Calculated properties

trigonal HfMoSeTe3 in P3m1, trigonal was studied in rev-vdW-DF2, where its volume equals 26.3 Å³ per atom. Within PET-OMat-S (machine-learned potential), rhombohedral ZrTi2Nb2N5 in R3m, rhombohedral is found to have a volume of 10.7 Å³ per atom.